Calculated properties

[PBE] SiGe3S8 (space group C2): mean distance between the sulfur site and the 2 closest atoms = 2.231 Å
[r2SCAN] Pb₂ZrSnS₆ (space group Cm, No. 8): mean distance between the sulfur site and the 2 closest atoms = 2.632 Å